RPBE gives a neutral vanadium-on-Zr antisite in cubic Laves phase ZrV₂ (supercell of 24 atoms) (remark: doubtful) a density of states within about 0.4 eV of the Fermi energy of 1.735 states/eV per atom.
vdW-DF-C09 gives a neutral Te-on-Se antisite (Te_Se) in trigonal Pt1 Se1 Te1 [No. 156] (supercell of 27 atoms) (remark: doubtful) a density of states within about 0.4 eV of the Fermi energy of 0.337 states/eV per atom.
r2SCAN predicts that cubic Ge1 Si1 [No. 225] has a density of states within about 0.4 eV of the Fermi energy of 0.520 states/eV per atom.
r2SCAN+D3(BJ) predicts that a N dopant on a C site (N_C) (next to 3 Si and 1 Sn) in trigonal C3 Ge1 Si3 Sn1 [No. 156] (x_N = 8.33%) has a density of states within about 0.4 eV of the Fermi energy of 0.142 states/eV per atom.
PBEsol gives a neutral Ru vacancy in LiRuIn2 [Fm-3m] (32-atom cell) a density of states within about 0.4 eV of the Fermi energy of 0.439 states/eV per atom.
PBEsol predicts that a neutral La-on-Fe antisite (La_Fe) in rhombohedral Fe2 La1 O6 Sr1 [No. 155] (supercell of 40 atoms) has a density of states within about 0.4 eV of the Fermi energy of 0.362 states/eV per atom, a spin polarization near EF of -59.18 %, a net spin magnetisation per cell of 21.34 μB and a maximum spin magnetic moment on a single atom of 2.756 μB.
revPBE gives Pt [Fm-3m] a density of states within about 0.4 eV of the Fermi energy of 1.578 states/eV per atom.
LDA gives monoclinic Au3 Ni1 [No. 12] (remark: doubtful: the average over energy may be far from the value at the Fermi level itself, and can even change the other way) a density of states within about 0.4 eV of the Fermi energy of 0.689 states/eV per atom.
WC predicts that an As dopant on a Si site (As_Si) (site 1 of 4) in monoclinic Pd1 Pt3 Si4 [No. 6] (x_As = 12.5%) has a density of states within about 0.4 eV of the Fermi energy of 0.304 states/eV per atom.
TPSS gives AlB2-type LuB2 [P6/mmm] a density of states within about 0.4 eV of the Fermi energy of 0.282 states/eV per atom.
r2SCAN+D3(BJ)-ATM predicts that monoclinic Hf1 Mo2 Si4 Ti1 [No. 12] has a density of states within about 0.4 eV of the Fermi energy of 0.325 states/eV per atom.
MS2 gives a neutral Ge vacancy in GeSi2C2Sn [P3m1] (24-atom cell) a density of states within about 0.4 eV of the Fermi energy of 0.185 states/eV per atom.
MS2 gives a neutral Nb vacancy in Nb2AlC MAX phase [P63/mmc] (32-atom cell) a density of states within about 0.4 eV of the Fermi energy of 0.376 states/eV per atom.
PBEsol predicts that a Mn dopant on a vanadium site (Mn_V) (6-fold site) in orthorhombic Al1 O4 V2 [No. 74] (1 in every 8 substituted) has a density of states within about 0.4 eV of the Fermi energy of 0.488 states/eV per atom, a spin polarization near EF of 83.84 %, a net spin magnetisation per cell of 21.98 μB and a maximum spin magnetic moment on a single atom of 3.841 μB.
PBEsol predicts that orthorhombic Si4 Ta1 Ti3 [No. 47] has a density of states within about 0.4 eV of the Fermi energy of 0.583 states/eV per atom.
LAK gives MgCu2-type SrAl2 [Fd-3m] (remark: doubtful: the average over energy may be far from the value at the Fermi level itself, and can even change the other way) a density of states within about 0.4 eV of the Fermi energy of 0.498 states/eV per atom.
BLYP gives a Sb dopant on a Si site (Sb_Si) in cubic Ge4 Si1 Sn3 [No. 215] (1 in every 4 substituted) (remark: doubtful) a density of states within about 0.4 eV of the Fermi energy of 0.132 states/eV per atom.
vdW-DF-C09 gives an Au dopant on a Co site (Au_Co) (site 3 of 5) in hexagonal Co2 Rh1 [No. 187] (x_Au = 4.17%) a density of states within about 0.4 eV of the Fermi energy of 1.183 states/eV per atom, a spin polarization near EF of -27.79 %, a net spin magnetisation per cell of 47.68 μB and a maximum spin magnetic moment on a single atom of 1.883 μB.
PBEsol gives a neutral Mo-on-W antisite (Mo_W) in tetragonal Mo1 N1 W1 [No. 119] (supercell of 30 atoms) a density of states within about 0.4 eV of the Fermi energy of 0.615 states/eV per atom.
r2SCAN predicts that a Ni substitutional (Ni_W) in cubic W [No. 229] (1 in every 32 substituted) has a density of states within about 0.4 eV of the Fermi energy of 0.484 states/eV per atom.
LDA predicts that tetragonal Ag1 Al1 Mn2 [No. 123] (remark: not the ground state) has a density of states within about 0.4 eV of the Fermi energy of 0.911 states/eV per atom, a spin polarization near EF of -18.69 %, a shear modulus (VRH average) of 72.14 GPa, a Young's modulus E in the Hill approximation of 183.4 GPa, a C11 of 247.8 GPa and a C12 of 33.36 GPa.
LDA predicts that C15 NbCr₂ [No. 227] (remark: doubtful) has a density of states within about 0.4 eV of the Fermi energy of 1.069 states/eV per atom.
PBE predicts that a Pd dopant on a Ru site (Pd_Ru) in CsCl-type RuSi (x_Pd = 12.5%) has a density of states within about 0.4 eV of the Fermi energy of 0.365 states/eV per atom.
r2SCAN predicts that a neutral O interstitial defect (Oᵢ) in cubic Hf2 Pd1 [No. 225] (supercell of 24 atoms) has a density of states within about 0.4 eV of the Fermi energy of 1.109 states/eV per atom.